Relaxed structures from a DFT study of MeOH adsorbed on bare monoclinic ZrO2(001)

They can include metastable forms and reference structures, such as a clean host or a free molecule. Learned potentials proposed many of the starting structures, and made any amorphous part.

A slab (CH4O65Zr32), relaxed in r2SCAN+rVV10 with the first 24 atoms held:
102
Lattice="10.2553 0 0 0 10.4642 0 0 0 27" pbc="T T F"
O 4.068 3.734 5
O 9.196 3.734 5
O 4.068 8.966 5
O 9.196 8.966 5
O 1.314 1.067 5.239
O 6.441 1.067 5.239
O 1.314 6.299 5.239
O 6.441 6.299 5.239
Zr 2.827 5.001 5.897
Zr 7.954 5.001 5.897
Zr 2.827 10.233 5.897
Zr 7.954 10.233 5.897
Zr 0.121 2.426 6.085
Zr 5.249 2.426 6.085
Zr 0.121 7.658 6.085
Zr 5.249 7.658 6.085
O 1.55 3.726 6.686
O 6.678 3.726 6.686
O 1.55 8.959 6.686
O 6.678 8.959 6.686
O 3.697 1.302 6.989
O 8.825 1.302 6.989
O 3.697 6.534 6.989
O 8.825 6.534 6.989
O 3.952 3.988 7.614
O 9.081 3.992 7.614
O 3.954 9.223 7.606
O 9.084 9.222 7.607
O 0.931 1.581 7.972
O 6.054 1.588 7.975
O 0.93 6.813 7.969
O 6.059 6.814 7.968
Zr 2.489 2.839 8.508
Zr 7.618 2.84 8.505
Zr 2.492 8.07 8.5
Zr 7.623 8.069 8.499
Zr 4.81 0.234 8.81
Zr 9.936 0.234 8.812
Zr 4.816 5.464 8.81
Zr 9.939 5.469 8.813
O 1.23 4.185 9.34
O 6.362 4.182 9.342
O 1.226 9.409 9.343
O 6.369 9.428 9.323
O 3.259 1.317 9.74
O 8.395 1.331 9.735
O 3.272 6.556 9.731
O 8.403 6.564 9.731
O 3.62 9.123 10.222
O 8.752 9.132 10.233
O 3.611 3.883 10.252
O 8.74 3.901 10.25
O 5.655 6.271 10.638
O 0.521 1.05 10.65
O 5.636 1.032 10.662
O 0.535 6.288 10.651
Zr 2.081 4.992 11.172
Zr 7.204 4.998 11.173
Zr 2.098 10.243 11.15
Zr 7.202 10.218 11.159
Zr 4.386 2.382 11.504
Zr 9.516 2.396 11.482
Zr 4.389 7.618 11.468
Zr 9.544 7.644 11.477
O 0.81 3.665 12.015
O 5.941 3.656 12.017
O 5.974 8.844 11.97
O 0.833 8.922 12.036
O 2.899 1.247 12.388
O 8.026 1.256 12.37
O 2.941 6.461 12.372
O 8.085 6.485 12.36
O 3.21 9.167 12.927
O 8.324 9.17 12.94
O 3.187 3.923 12.981
O 8.305 3.941 12.991
O 0.161 1.535 13.318
O 5.294 1.523 13.345
O 5.345 6.725 13.286
O 0.233 6.79 13.331
Zr 6.81 8.007 13.85
Zr 1.639 2.8 13.889
Zr 6.724 2.833 13.901
Zr 1.604 8.165 13.915
Zr 4.034 0.182 14.13
Zr 9.1 0.278 14.07
Zr 4.051 5.469 14.069
Zr 9.224 5.462 14.068
O 0.31 9.434 14.742
O 5.68 9.399 14.683
O 0.473 4.182 14.751
O 5.535 4.194 14.758
O 2.807 1.528 14.99
O 7.895 1.553 15.004
O 7.974 6.701 14.977
O 2.875 6.782 15.016
H 3.306 8.241 15.706
O 3.006 9.204 15.679
H 1.944 0.088 16.784
C 2.415 9.588 16.945
H 1.675 8.845 17.237
H 3.205 9.663 17.691

A slab (CH4O65Zr32), relaxed in r2SCAN+rVV10 with the first 24 atoms held:
102
Lattice="10.2553 0 0 0 10.4642 0 0 0 27" pbc="T T F"
O 4.068 3.734 5
O 9.196 3.734 5
O 4.068 8.966 5
O 9.196 8.966 5
O 1.314 1.067 5.239
O 6.441 1.067 5.239
O 1.314 6.299 5.239
O 6.441 6.299 5.239
Zr 2.827 5.001 5.897
Zr 7.954 5.001 5.897
Zr 2.827 10.233 5.897
Zr 7.954 10.233 5.897
Zr 0.121 2.426 6.085
Zr 5.249 2.426 6.085
Zr 0.121 7.658 6.085
Zr 5.249 7.658 6.085
O 1.55 3.726 6.686
O 6.678 3.726 6.686
O 1.55 8.959 6.686
O 6.678 8.959 6.686
O 3.697 1.302 6.989
O 8.825 1.302 6.989
O 3.697 6.534 6.989
O 8.825 6.534 6.989
O 3.952 3.988 7.614
O 9.081 3.992 7.614
O 3.954 9.223 7.606
O 9.084 9.222 7.607
O 0.93 1.581 7.972
O 6.054 1.588 7.975
O 0.93 6.814 7.969
O 6.059 6.814 7.968
Zr 2.489 2.839 8.508
Zr 7.618 2.84 8.505
Zr 2.492 8.07 8.5
Zr 7.623 8.069 8.499
Zr 4.81 0.234 8.81
Zr 9.936 0.234 8.813
Zr 4.816 5.464 8.809
Zr 9.939 5.469 8.813
O 1.23 4.185 9.34
O 6.362 4.182 9.342
O 1.226 9.409 9.342
O 6.37 9.428 9.322
O 3.259 1.317 9.74
O 8.395 1.33 9.735
O 3.272 6.556 9.731
O 8.403 6.564 9.731
O 8.74 3.901 10.25
O 3.62 9.123 10.222
O 8.752 9.132 10.232
O 3.611 3.883 10.252
O 5.655 6.27 10.638
O 0.521 1.05 10.65
O 5.635 1.031 10.662
O 0.535 6.288 10.651
Zr 2.098 10.243 11.15
Zr 2.081 4.992 11.172
Zr 7.204 4.998 11.173
Zr 7.203 10.218 11.159
Zr 4.386 2.382 11.505
Zr 9.516 2.396 11.482
Zr 4.389 7.618 11.468
Zr 9.544 7.644 11.477
O 0.81 3.664 12.015
O 5.941 3.655 12.016
O 5.974 8.843 11.97
O 0.833 8.921 12.036
O 2.899 1.247 12.388
O 8.025 1.256 12.37
O 2.94 6.461 12.373
O 8.085 6.484 12.36
O 3.211 9.167 12.926
O 8.324 9.17 12.94
O 3.187 3.924 12.981
O 8.306 3.941 12.991
O 0.162 1.535 13.317
O 5.294 1.523 13.345
O 5.345 6.725 13.285
O 0.233 6.79 13.331
Zr 6.81 8.007 13.85
Zr 1.639 2.8 13.889
Zr 6.724 2.833 13.901
Zr 1.604 8.166 13.913
Zr 4.034 0.181 14.13
Zr 9.1 0.278 14.07
Zr 4.052 5.469 14.069
Zr 9.224 5.462 14.068
O 0.311 9.434 14.741
O 5.681 9.399 14.682
O 0.474 4.182 14.75
O 5.536 4.194 14.758
O 2.807 1.527 14.989
O 7.895 1.552 15.003
O 7.975 6.702 14.976
O 2.877 6.783 15.015
H 3.303 8.233 15.701
O 3.009 9.199 15.678
H 1.944 0.079 16.785
C 2.417 9.581 16.943
H 1.677 8.836 17.233
H 3.207 9.656 17.69

A slab (CH4O65Zr32), relaxed in r2SCAN+rVV10 with the first 24 atoms held:
102
Lattice="10.2553 0 0 0 10.4642 0 0 0 27" pbc="T T F"
O 4.068 3.734 5
O 9.196 3.734 5
O 4.068 8.966 5
O 9.196 8.966 5
O 1.314 1.067 5.239
O 6.441 1.067 5.239
O 1.314 6.299 5.239
O 6.441 6.299 5.239
Zr 2.827 5.001 5.897
Zr 7.954 5.001 5.897
Zr 2.827 10.233 5.897
Zr 7.954 10.233 5.897
Zr 0.121 2.426 6.085
Zr 5.249 2.426 6.085
Zr 0.121 7.658 6.085
Zr 5.249 7.658 6.085
O 1.55 3.726 6.686
O 6.678 3.726 6.686
O 1.55 8.959 6.686
O 6.678 8.959 6.686
O 3.697 1.302 6.989
O 8.825 1.302 6.989
O 3.697 6.534 6.989
O 8.825 6.534 6.989
O 3.952 3.988 7.614
O 9.081 3.992 7.614
O 3.954 9.223 7.606
O 9.084 9.222 7.607
O 0.93 1.581 7.972
O 6.054 1.588 7.975
O 0.93 6.814 7.969
O 6.059 6.814 7.968
Zr 2.489 2.839 8.508
Zr 7.618 2.84 8.505
Zr 2.492 8.07 8.5
Zr 7.623 8.069 8.499
Zr 4.81 0.234 8.81
Zr 9.936 0.234 8.813
Zr 4.816 5.464 8.809
Zr 9.939 5.469 8.813
O 1.23 4.185 9.34
O 6.362 4.182 9.342
O 1.226 9.409 9.343
O 6.369 9.428 9.323
O 3.259 1.317 9.74
O 8.395 1.33 9.735
O 3.272 6.556 9.73
O 8.403 6.563 9.731
O 8.74 3.901 10.25
O 3.62 9.123 10.223
O 8.752 9.132 10.232
O 3.611 3.883 10.252
O 5.655 6.27 10.638
O 0.521 1.05 10.65
O 5.636 1.031 10.662
O 0.535 6.288 10.651
Zr 2.081 4.992 11.172
Zr 7.204 4.998 11.173
Zr 2.098 10.242 11.15
Zr 7.203 10.218 11.159
Zr 4.386 2.382 11.504
Zr 9.516 2.396 11.482
Zr 4.389 7.618 11.468
Zr 9.544 7.644 11.477
O 0.81 3.664 12.015
O 5.941 3.656 12.017
O 5.974 8.844 11.97
O 0.834 8.921 12.036
O 2.9 1.246 12.388
O 8.026 1.256 12.37
O 2.941 6.46 12.372
O 8.085 6.484 12.361
O 3.211 9.166 12.926
O 8.324 9.17 12.94
O 3.187 3.923 12.981
O 8.306 3.941 12.991
O 0.162 1.534 13.317
O 5.295 1.523 13.345
O 5.345 6.726 13.285
O 0.233 6.79 13.331
Zr 6.81 8.007 13.85
Zr 1.639 2.8 13.889
Zr 6.725 2.833 13.901
Zr 1.604 8.165 13.915
Zr 4.034 0.182 14.128
Zr 9.1 0.278 14.07
Zr 4.053 5.468 14.068
Zr 9.224 5.462 14.068
O 0.311 9.433 14.742
O 5.68 9.399 14.683
O 0.474 4.181 14.751
O 5.536 4.193 14.758
O 2.806 1.526 14.989
O 7.896 1.552 15.003
O 7.975 6.702 14.977
O 2.877 6.781 15.014
H 3.309 8.239 15.705
O 3.009 9.201 15.677
H 1.941 0.086 16.771
C 2.421 9.593 16.942
H 1.69 8.845 17.246
H 3.215 9.684 17.682

A slab (CH4O65Zr32), relaxed in r2SCAN+rVV10 with the first 24 atoms held:
102
Lattice="10.2553 0 0 0 10.4642 0 0 0 27" pbc="T T F"
O 4.068 3.734 5
O 9.196 3.734 5
O 4.068 8.966 5
O 9.196 8.966 5
O 1.314 1.067 5.239
O 6.441 1.067 5.239
O 1.314 6.299 5.239
O 6.441 6.299 5.239
Zr 2.827 5.001 5.897
Zr 7.954 5.001 5.897
Zr 2.827 10.233 5.897
Zr 7.954 10.233 5.897
Zr 0.121 2.426 6.085
Zr 5.249 2.426 6.085
Zr 0.121 7.658 6.085
Zr 5.249 7.658 6.085
O 1.55 3.726 6.686
O 6.678 3.726 6.686
O 1.55 8.959 6.686
O 6.678 8.959 6.686
O 3.697 1.302 6.989
O 8.825 1.302 6.989
O 3.697 6.534 6.989
O 8.825 6.534 6.989
O 3.954 3.986 7.611
O 9.08 3.995 7.614
O 3.958 9.225 7.589
O 9.086 9.22 7.61
O 0.928 1.582 7.98
O 6.054 1.589 7.973
O 0.929 6.812 7.973
O 6.057 6.813 7.971
Zr 2.49 2.841 8.509
Zr 7.62 2.837 8.502
Zr 2.502 8.064 8.487
Zr 7.629 8.061 8.502
Zr 4.804 0.235 8.802
Zr 9.94 0.228 8.818
Zr 4.824 5.452 8.812
Zr 9.929 5.475 8.819
O 1.228 4.192 9.343
O 1.224 9.393 9.344
O 6.382 9.439 9.309
O 6.364 4.17 9.351
O 3.259 1.319 9.738
O 8.394 1.326 9.738
O 3.273 6.547 9.731
O 8.389 6.551 9.729
O 3.606 3.879 10.242
O 8.742 3.896 10.244
O 3.634 9.12 10.171
O 8.767 9.128 10.245
O 5.657 6.258 10.637
O 0.51 1.032 10.668
O 5.635 1.034 10.662
O 0.526 6.291 10.67
Zr 2.098 10.21 11.147
Zr 7.207 10.221 11.137
Zr 2.08 4.997 11.156
Zr 7.218 5.006 11.178
Zr 4.404 7.637 11.436
Zr 4.369 2.369 11.513
Zr 9.518 2.402 11.476
Zr 9.581 7.674 11.528
O 6.014 8.821 11.93
O 0.801 3.673 12.003
O 5.89 3.706 12.039
O 0.873 8.91 12.087
O 2.881 1.217 12.388
O 7.994 1.279 12.374
O 2.89 6.532 12.369
O 8.098 6.5 12.367
O 3.297 9.136 12.806
O 3.172 3.92 12.934
O 8.286 3.956 12.97
O 8.335 9.188 12.962
O 0.126 1.552 13.339
O 5.323 6.747 13.275
O 5.258 1.543 13.351
O 0.224 6.83 13.407
Zr 6.784 8.03 13.849
Zr 1.593 2.842 13.9
Zr 6.712 2.823 13.877
Zr 1.905 7.922 13.879
Zr 4.146 5.355 14.033
Zr 3.954 0.169 14.127
Zr 9.015 0.334 14.053
Zr 9.185 5.497 14.081
O 5.676 9.45 14.648
O 0.387 4.18 14.757
O 5.584 4.161 14.815
O 0.268 9.456 14.829
O 2.764 1.602 14.971
O 7.861 1.567 15.021
O 2.822 6.463 14.967
O 7.915 6.723 14.986
O 2.86 9.202 15.343
H 0.877 9.856 15.467
C 3.155 8.897 16.701
H 4.156 8.464 16.773
H 2.434 8.176 17.093
H 3.111 9.812 17.299

A slab (CH4O65Zr32), relaxed in r2SCAN+rVV10 with the first 24 atoms held:
102
Lattice="10.2553 0 0 0 10.4642 0 0 0 27" pbc="T T F"
O 4.068 3.734 5
O 9.196 3.734 5
O 4.068 8.966 5
O 9.196 8.966 5
O 1.314 1.067 5.239
O 6.441 1.067 5.239
O 1.314 6.299 5.239
O 6.441 6.299 5.239
Zr 2.827 5.001 5.897
Zr 7.954 5.001 5.897
Zr 2.827 10.233 5.897
Zr 7.954 10.233 5.897
Zr 0.121 2.426 6.085
Zr 5.249 2.426 6.085
Zr 0.121 7.658 6.085
Zr 5.249 7.658 6.085
O 1.55 3.726 6.686
O 6.678 3.726 6.686
O 1.55 8.959 6.686
O 6.678 8.959 6.686
O 3.697 1.302 6.989
O 8.825 1.302 6.989
O 3.697 6.534 6.989
O 8.825 6.534 6.989
O 3.949 3.989 7.614
O 9.074 3.993 7.624
O 3.948 9.216 7.617
O 9.084 9.222 7.615
O 6.068 1.575 7.949
O 0.933 1.583 7.967
O 0.931 6.816 7.968
O 6.065 6.807 7.964
Zr 2.479 2.849 8.508
Zr 7.611 2.841 8.51
Zr 2.48 8.079 8.514
Zr 7.619 8.071 8.504
Zr 4.815 0.239 8.794
Zr 9.943 0.237 8.813
Zr 4.807 5.472 8.807
Zr 9.934 5.477 8.815
O 6.355 9.411 9.332
O 1.217 4.186 9.351
O 6.338 4.167 9.356
O 1.236 9.426 9.354
O 3.28 1.338 9.727
O 8.41 1.338 9.731
O 3.279 6.575 9.733
O 8.404 6.572 9.735
O 3.599 3.913 10.246
O 8.746 9.142 10.25
O 8.722 3.904 10.272
O 3.618 9.149 10.273
O 0.54 1.066 10.644
O 5.678 1.068 10.59
O 0.54 6.304 10.636
O 5.659 6.282 10.634
Zr 2.068 5.009 11.18
Zr 7.182 4.985 11.189
Zr 7.199 10.23 11.161
Zr 2.09 10.255 11.195
Zr 4.397 2.385 11.441
Zr 9.518 2.389 11.484
Zr 4.412 7.633 11.475
Zr 9.534 7.636 11.486
O 0.788 3.69 12.028
O 5.927 3.659 12.049
O 0.847 8.902 12.028
O 5.987 8.861 12.001
O 8.079 1.21 12.37
O 2.931 1.289 12.373
O 8.083 6.449 12.365
O 2.93 6.509 12.372
O 8.28 3.888 13.048
O 3.169 3.96 12.979
O 8.36 9.117 12.981
O 3.219 9.213 13.062
O 5.376 1.442 13.169
O 0.209 1.507 13.295
O 0.225 6.749 13.299
O 5.352 6.713 13.278
Zr 1.64 2.809 13.883
Zr 6.695 2.784 13.928
Zr 6.81 7.987 13.877
Zr 1.661 8.058 13.899
Zr 9.211 0.197 14.066
Zr 9.217 5.433 14.07
Zr 4.043 5.48 14.073
Zr 4.138 0.282 14.163
O 5.651 9.335 14.729
O 0.459 4.158 14.767
O 5.525 4.162 14.757
O 0.446 9.394 14.763
O 7.938 1.41 15.01
O 2.795 1.526 14.984
O 2.824 6.743 14.996
O 7.972 6.673 14.988
O 5.465 1.375 15.827
H 6.373 0.998 15.889
H 4.08 2.41 16.894
C 5.075 2.011 17.059
H 5.771 2.816 17.292
H 5.055 1.273 17.861

A slab (CH4O65Zr32), relaxed in r2SCAN+rVV10 with the first 24 atoms held:
102
Lattice="10.2553 0 0 0 10.4642 0 0 0 27" pbc="T T F"
O 4.068 3.734 5
O 9.196 3.734 5
O 4.068 8.966 5
O 9.196 8.966 5
O 1.314 1.067 5.239
O 6.441 1.067 5.239
O 1.314 6.299 5.239
O 6.441 6.299 5.239
Zr 2.827 5.001 5.897
Zr 7.954 5.001 5.897
Zr 2.827 10.233 5.897
Zr 7.954 10.233 5.897
Zr 0.121 2.426 6.085
Zr 5.249 2.426 6.085
Zr 0.121 7.658 6.085
Zr 5.249 7.658 6.085
O 1.55 3.726 6.686
O 6.678 3.726 6.686
O 1.55 8.959 6.686
O 6.678 8.959 6.686
O 3.697 1.302 6.989
O 8.825 1.302 6.989
O 3.697 6.534 6.989
O 8.825 6.534 6.989
O 3.954 3.986 7.611
O 9.08 3.995 7.614
O 3.958 9.225 7.589
O 9.086 9.22 7.61
O 0.928 1.582 7.98
O 6.054 1.589 7.973
O 0.929 6.813 7.973
O 6.057 6.813 7.971
Zr 2.49 2.841 8.509
Zr 7.62 2.837 8.502
Zr 2.502 8.064 8.487
Zr 7.629 8.062 8.502
Zr 4.804 0.235 8.802
Zr 9.94 0.228 8.818
Zr 4.824 5.452 8.812
Zr 9.929 5.475 8.819
O 1.228 4.192 9.343
O 1.224 9.393 9.344
O 6.382 9.439 9.309
O 6.364 4.17 9.351
O 3.259 1.319 9.738
O 8.394 1.326 9.738
O 3.273 6.547 9.731
O 8.389 6.551 9.729
O 3.606 3.879 10.242
O 8.742 3.896 10.245
O 3.634 9.12 10.17
O 8.766 9.129 10.245
O 5.657 6.258 10.637
O 0.51 1.032 10.668
O 5.635 1.034 10.662
O 0.526 6.292 10.669
Zr 2.098 10.21 11.147
Zr 7.207 10.221 11.137
Zr 2.08 4.997 11.156
Zr 7.217 5.006 11.178
Zr 4.404 7.638 11.436
Zr 4.369 2.369 11.513
Zr 9.518 2.402 11.476
Zr 9.581 7.674 11.527
O 6.014 8.821 11.93
O 0.801 3.673 12.003
O 5.891 3.707 12.039
O 0.873 8.91 12.087
O 2.88 1.217 12.389
O 7.993 1.28 12.374
O 2.89 6.532 12.369
O 8.098 6.5 12.367
O 3.297 9.137 12.805
O 3.172 3.921 12.934
O 8.286 3.956 12.97
O 8.334 9.188 12.962
O 0.126 1.552 13.34
O 5.323 6.747 13.274
O 5.258 1.544 13.351
O 0.224 6.831 13.406
Zr 6.783 8.03 13.849
Zr 1.593 2.843 13.9
Zr 6.711 2.824 13.877
Zr 1.904 7.924 13.878
Zr 4.146 5.357 14.033
Zr 3.953 0.17 14.127
Zr 9.014 0.334 14.053
Zr 9.185 5.497 14.081
O 5.676 9.449 14.648
O 0.388 4.181 14.757
O 5.583 4.162 14.815
O 0.267 9.456 14.829
O 2.765 1.604 14.971
O 7.861 1.567 15.021
O 2.823 6.466 14.968
O 7.915 6.723 14.986
O 2.858 9.206 15.341
H 0.876 9.858 15.465
C 3.136 8.903 16.704
H 4.109 8.412 16.781
H 2.373 8.235 17.109
H 3.151 9.829 17.287

A slab (CH4O65Zr32), relaxed in r2SCAN+rVV10 with the first 24 atoms held:
102
Lattice="10.2553 0 0 0 10.4642 0 0 0 27" pbc="T T F"
O 4.068 3.734 5
O 9.196 3.734 5
O 4.068 8.966 5
O 9.196 8.966 5
O 1.314 1.067 5.239
O 6.441 1.067 5.239
O 1.314 6.299 5.239
O 6.441 6.299 5.239
Zr 2.827 5.001 5.897
Zr 7.954 5.001 5.897
Zr 2.827 10.233 5.897
Zr 7.954 10.233 5.897
Zr 0.121 2.426 6.085
Zr 5.249 2.426 6.085
Zr 0.121 7.658 6.085
Zr 5.249 7.658 6.085
O 1.55 3.726 6.686
O 6.678 3.726 6.686
O 1.55 8.959 6.686
O 6.678 8.959 6.686
O 3.697 1.302 6.989
O 8.825 1.302 6.989
O 3.697 6.534 6.989
O 8.825 6.534 6.989
O 3.954 3.986 7.611
O 9.08 3.996 7.614
O 3.958 9.225 7.589
O 9.086 9.22 7.61
O 0.928 1.582 7.98
O 6.054 1.589 7.973
O 0.929 6.812 7.973
O 6.057 6.813 7.971
Zr 2.49 2.841 8.509
Zr 7.62 2.837 8.502
Zr 2.502 8.064 8.487
Zr 7.629 8.061 8.502
Zr 4.804 0.235 8.802
Zr 9.94 0.228 8.818
Zr 4.824 5.452 8.812
Zr 9.929 5.475 8.819
O 1.228 4.192 9.343
O 1.224 9.393 9.344
O 6.382 9.439 9.309
O 6.364 4.17 9.351
O 3.259 1.319 9.738
O 8.394 1.326 9.738
O 3.273 6.547 9.731
O 8.389 6.551 9.729
O 3.606 3.879 10.242
O 8.742 3.896 10.244
O 3.634 9.12 10.171
O 8.767 9.128 10.245
O 5.657 6.258 10.637
O 0.51 1.032 10.668
O 5.635 1.034 10.662
O 0.526 6.292 10.67
Zr 2.098 10.21 11.147
Zr 7.207 10.221 11.137
Zr 2.08 4.997 11.156
Zr 7.218 5.006 11.178
Zr 4.404 7.637 11.436
Zr 4.369 2.369 11.513
Zr 9.519 2.402 11.476
Zr 9.581 7.674 11.528
O 6.014 8.821 11.93
O 0.801 3.673 12.003
O 5.891 3.706 12.039
O 0.873 8.91 12.088
O 2.88 1.217 12.388
O 7.994 1.279 12.374
O 2.89 6.532 12.37
O 8.098 6.5 12.367
O 3.298 9.137 12.806
O 3.172 3.92 12.934
O 8.286 3.956 12.97
O 8.335 9.188 12.962
O 0.126 1.552 13.339
O 5.323 6.747 13.275
O 5.258 1.543 13.351
O 0.224 6.831 13.407
Zr 6.784 8.03 13.849
Zr 1.593 2.842 13.9
Zr 6.712 2.823 13.877
Zr 1.905 7.923 13.879
Zr 4.146 5.355 14.034
Zr 3.954 0.169 14.127
Zr 9.015 0.334 14.052
Zr 9.185 5.496 14.081
O 5.677 9.45 14.648
O 0.388 4.18 14.757
O 5.583 4.161 14.815
O 0.268 9.457 14.83
O 2.764 1.602 14.971
O 7.861 1.567 15.02
O 2.822 6.463 14.968
O 7.915 6.723 14.986
O 2.86 9.202 15.342
H 0.876 9.857 15.467
C 3.148 8.903 16.704
H 4.16 8.499 16.785
H 2.445 8.16 17.086
H 3.072 9.815 17.302
